Calculated properties

According to r2SCAN, orthorhombic Ta2BC (space group Cmcm) has a colour CIELAB (L*) of 73, a colour CIELAB (a*) of 0.00, a colour CIELAB (b*) of -2 and a colour CIELAB (C*) of 2.
According to r2SCAN, orthorhombic RhNiY6 (space group Pmc2_1) has a states at the Fermi level per eV per atom of its element (Y 4d) of 0.96, a states at the Fermi level per eV per atom of its element (Ni 3d) of 0.31 and a states at the Fermi level per eV per atom of its element (Rh 4d) of 0.23.
At the r2SCAN level, orthorhombic Ni5Mn (space group Amm2) shows a nearest neighbours (Ni–Ni) of 2.44 Å and a nearest neighbours (Mn–Ni) of 2.50 Å.
At the r2SCAN level, orthorhombic ZnCu3 (space group Pmmn) shows a resistivity times mean free path along worst axis of 9.39 ×10⁻¹⁶ Ω m².
According to r2SCAN+U, monoclinic NpTlK2Br6 (space group P2_1/c) has a sizes of spin moments (with spin-orbit coupling, Np) of 3.65 μB and a net spin moment (with spin-orbit coupling) of 3.88 μB per formula unit.
According to r2SCAN, monoclinic Sn7Cu2Sr6 (space group C2/m) has a formation energy of -0.62 eV per atom.
At the r2SCAN level, Mg2TaAl5 (space group I4/mmm) shows a width of hyperbolic range of 0.00 eV and a mean interband ε2 from 800 to 2500 nm of 38.
At the r2SCAN level, Ca2Au3Zn4Ge (space group P-4m2) shows a field gradient Vzz (Ca) of 1.41 ×10²¹ V/m², a field gradient's asymmetry (Ca) of 0.45, a quadrupole coupling size (Ca) of 1.39 MHz, a highest NQR line (Ca) of 0.291 MHz, a field gradient Vzz (Ge) of -9.33 ×10²¹ V/m² and a field gradient's asymmetry (Ge) of 0.00.
According to r2SCAN, trigonal Al13Ba7 (space group P-3m1) has a plasma frequency of 2.98 eV, a rms Fermi velocity of 5.14 ×10⁵ m/s, a resistivity times mean free path of 32.7 ×10⁻¹⁶ Ω m², a lowest plasma frequency of 1.40 eV, a highest plasma frequency of 3.51 eV and a resistivity times mean free path along best axis of 25.0 ×10⁻¹⁶ Ω m².
At the r2SCAN level, cubic InPdRuSc (space group F-43m) shows a states at the Fermi level of 0.28 per eV per atom.
At the r2SCAN level, BaRh2GeP (space group I4mm) shows a volume of 20.9 Å³ per atom.
At the r2SCAN level, NbVMn4 (space group F-43m) (remark: metallic, and in good metals electrons carry most of the heat) shows a bulk over shear modulus of 1.20, a longitudinal sound speed of 5.33 km/s, a transverse sound speed of 3.34 km/s, a mean sound speed of 3.68 km/s, a Debye temperature of 457 K and a minimum lattice thermal conductivity of 1.2 W/(m K).
At the r2SCAN level, orthorhombic AlNaSeS (space group I2_12_12_1) shows an electron density of states mass of 0.28 m_e, an effective density of conduction states at 300 K of 3.7e+18 per cm³, a distance to the next conduction band of 0.46 eV, a hole mass of 1.7 m_e, a hole density of states mass of 3.4 m_e and an effective density of valence states at 300 K of 1.6e+20 per cm³.
At the r2SCAN level, monoclinic Mg10TiSnO20B4 (space group C2/m) shows a nearest neighbours (B–O) of 1.37 Å, a nearest neighbours (Ti–O) of 1.89 Å, a nearest neighbours (Mg–O) of 1.96 Å and a nearest neighbours (Sn–O) of 2.00 Å.
At the r2SCAN+rVV10 level, tetragonal ordered LaBiTe0.5Se0.5 (space group P4mm) shows a states at the Fermi level per eV per atom of its element (Se 4p) of 0.015.
At the r2SCAN level, BaAu6Sn8 (space group R-3) shows a states at the Fermi level per eV per atom of its element (Ba 5d) of 0.46, a states at the Fermi level per eV per atom of its element (Au 5d) of 0.087, a states at the Fermi level per eV per atom of its element (Sn 5s) of 0.071 and a states at the Fermi level per eV per atom of its element (Sn 5p) of 0.54.
According to r2SCAN, Ba2PuPoO6 (space group C2/m) has a formation energy of -2.65 eV per atom.
At the r2SCAN level, VNiPt2 (space group Pmmn) shows a width of hyperbolic range of 0.00 eV and a mean interband ε2 from 800 to 2500 nm of 52.
At the r2SCAN level, rhombohedral AuPd2Ge4 (space group R-3m) shows an absorption of a small sphere in water (400 to 700 nm) of 14 μm²/μm³ and an absorption of a small sphere in water (700 to 1350 nm) of 4.1 μm²/μm³.
At the r2SCAN level, monoclinic Ga2Pt8V (space group C2/m) shows an electrons per atom (filled shells, Ga 4p) of 2.3 and a band centre from the Fermi level (filled shells, Ga 4p) of -4.84 eV.
At the r2SCAN+rVV10 level, monoclinic PuAg2Rb2Te4 (space group C2/m) shows a hole mass (along b) of 0.46 m_e, a hole mass (along a) of 2.4 m_e and a hole mass (normal to the ab plane) of 18 m_e.
At the r2SCAN+rVV10 level, triclinic C21H16NOP (space group P-1) shows a hole mass (at 14° from [11−1]) of 7.2 m_e, a hole mass (at 14° from a) of 8.8 m_e and a hole mass (at 14° from [011]) of 18 m_e.
At the r2SCAN level, monoclinic Ir3MgP2 (space group C2/m) shows a states at Fermi level with spin-orbit coupling of 0.25 per eV per atom and a cohesive energy with spin-orbit coupling of 5.14 eV/atom.
At the r2SCAN level, tetragonal Al3PdCa (space group I4mm) shows a volume of 19.6 Å³ per atom.
At the r2SCAN level, tetragonal Ir2Ti2La (space group I4/mmm) shows a field gradient Vzz (La) of 5.80 ×10²¹ V/m², a field gradient's asymmetry (La) of 0.00, a quadrupole coupling size (La) of 28.9 MHz, a highest NQR line (La) of 6.19 MHz, a field gradient Vzz (Ti) of 3.89 ×10²¹ V/m² and a field gradient's asymmetry (Ti) of 0.00.
At the r2SCAN+rVV10 level, rhombohedral RhNiSrBa (space group R3m) shows a permittivity at 633 nm (ε1) of 0.74 and a permittivity at 633 nm (ε2) of 13.
According to r2SCAN+U, monoclinic MoNdBa2O6 (space group C2/m) has a density of 6.48 g/cm³.
At the r2SCAN level, double perovskite DyBa2SbO6 shows a bulk modulus of 147 GPa.
According to r2SCAN+rVV10, BaAgCdCl6 (space group C2) has an energy above hull of 66 meV/atom, a cohesive energy of 3.23 eV/atom and a density of 3.67 g/cm³.
According to r2SCAN, PaCo2Ir (space group P4/mmm) has a calculated band gap of 0.00 eV.
At the HSE06 level, rhombohedral InSr2NaCl6 (space group R3) shows a calculated band gap of 4.40 eV.
At the r2SCAN+U level, triclinic Zn9Mn3P8O32 (space group P-1) shows an electron effective mass of 0.47 electron masses.